First-principles data

At the r²SCAN level, the Cr-Ni-Al compound CrNi6Al (No. 123) shows an atomic volume of 11 A^3/atom.
According to r²SCAN, CaScOsO6 (P-31c) has a Sc 3d electron count per atom (filled states) of 1.2, a centroid of the occupied Sc 3d PDOS (E_F = 0) of -4.10 eV, an Os 5d electron count per atom (filled states) of 4.8, a centroid of the occupied Os 5d PDOS (E_F = 0) of -6.49 eV, an O 2p electron count per atom (filled states) of 4.9 and a centroid of the occupied O 2p PDOS (E_F = 0) of -3.68 eV.
According to r²SCAN, ZnGa2SiAs4 (No. 121) has a hole eff. mass (ab plane) of 0.39 m_e and an effective hole mass along the crystallographic c axis of 0.35 m_e.
According to r²SCAN, Ba4AgF10 (barium silver fluoride) (No. 166) has an average electron effective mass of 1.60 m_e.
According to HSE, CoMnP4O12 (No. 15) has a largest absolute integrated magnetization in any Mn atomic sphere of 4.23 μ_B and a largest absolute integrated magnetization in any Co atomic sphere of 2.65 μ_B.
At the r²SCAN level, the Pd-Au-Sn compound Pd2AuSn (No. 225) shows a density of 13 g/cm³.
At the r2SCAN+U+rVV10 level, KNiBr3 (Pnma) shows a magnitude of C_Q(Ni) of 11.8 MHz and a highest ν_NQR(Ni) of 5.90 MHz.
According to r2SCAN+U, Sr2CeMnO6 (strontium cerium manganese oxide) (No. 14) has an electron effective mass along the b axis of 6.4 m_e, an effective mass of electrons at an angle of 5° to the crystallographic a axis of 15 m_e and an electron effective mass at 5° from the normal to the ab plane of 23 m_e.
According to r²SCAN, GdCo9Si2 (I41/amd) has an atomic volume of 12 A^3/atom.
According to r²SCAN, the Sr-Mg-Zn compound Sr2Mg2Zn15 (No. 166) has a number of electrons per f.u. not assigned to any atom of 0.08.
According to r2SCAN+rVV10, KTl2NbO4 (Pmn21) has an a-axis hole effective mass of 1.2 m_e and an effective hole mass along the crystallographic c axis of 2.5 m_e.
At the r2SCAN shifted to the HSE06 gap level, Tl2Ca2PuO6 (thallium calcium plutonium oxide) (No. 12) shows a calculated absorption edge offset above E_g of 0.88 eV, a direct absorption onset at α = 10 μm⁻¹ of 4.05 eV, an α at 589 nm (direct transitions only) of 0.00 per μm and a theoretical maximum power conversion efficiency of a 0.5 μm thick solar cell from direct absorption of 4.7 %.
According to r²SCAN, the La-Cu-Zn compound La2Cu3Zn6 (No. 189) has a width of the hyperbolic frequency range of 0.00 eV and a ⟨ε_2^inter⟩ (800–2500 nm) of 55.
At the r2SCAN+rVV10 shifted to the HSE06 gap level, C16H28CuN2O10S4 (No. 2) shows a n_∞ of 1.78, an electronic contribution to the dielectric constant of 3.17, a RI at 589 nm of 1.84, a static electronic birefringence of 0.323, a birefringence at 589 nm of 0.407 and a direct absorption onset at α = 1 μm⁻¹ of 3.28 eV.
At the r2SCAN+rVV10 level, Nb3Se5Cl7 (No. 11) shows a calculated energy gap of 1.2 eV. As measured, it has a band gap of 1.49 eV (monoclinic, 300 K).
At the r²SCAN level, CaIrTeO6 (P-31c) shows a G of 55.0 GPa, a Young's modulus E of 142 GPa, a Poisson's ratio of 0.29, a density of 6.42 g/cm³, a bulk modulus −V(∂P/∂V) of 98.9 GPa and a universal elastic anisotropy index of 0.78.
According to HSE, Cs2KTl3Br6 (C2/m) has a calculated energy gap of 4.2 eV.
According to r2SCAN+rVV10, NiGaTe2 (nickel gallium telluride) (No. 122) has a magnitude of the Ni spin magnetic moment with spin-orbit coupling of 0.40 μ_B and a net spin moment with SOC of 0.53 μB per formula unit.
At the r²SCAN level, HfV3Ga2N2 (hafnium vanadium gallium nitride) (No. 156) shows a total DOS at the Fermi energy calculated with SOC of 0.55 per eV per atom.
At the r²SCAN level, Zr4CSe5 (No. 12) shows a minimum zirconium–carbon bond distance d_min of 2.34 Å and a minimum zirconium–selenium bond distance d_min of 2.64 Å.
At the r2SCAN+rVV10 shifted to the HSE06 gap level, C2H18N18 (No. 2) shows a n_∞ of 1.75, an electronic contribution to the dielectric constant of 3.05, a RI at 589 nm of 1.81, a static electronic birefringence of 0.446, a birefringence at 589 nm of 0.568 and a direct absorption onset at α = 1 μm⁻¹ of 3.42 eV.
According to r²SCAN, the Pd-Bi compound Pd3Bi (No. 194) has an electronic density of states at the Fermi level N(E_F) of 0.68 per eV per atom.
At the r²SCAN level, the Y-Sc-Au compound YSc2Au6 (No. 12) shows a bare conduction-electron plasma energy E_p of 3.43 eV, a lowest bare plasma energy over all polarisations of 3.30 eV, a ħω of the lowest plasmon of 11.48 eV, a total solar absorptance of an opaque surface of 46 %, a visible light transmittance of a 10 nm film of 28 % and a width of the hyperbolic frequency range of 0.00 eV.
According to r²SCAN, La2Cu4Ge3Si (No. 115) has a mean atoms-in-molecules (AIM) basin volume for La of 21.2 Å^3, a mean atoms-in-molecules (AIM) basin volume for Cu of 14.8 Å^3, a mean atoms-in-molecules (AIM) basin volume for Ge of 19.6 Å^3 and a mean atoms-in-molecules (AIM) basin volume for Si of 18.0 Å^3.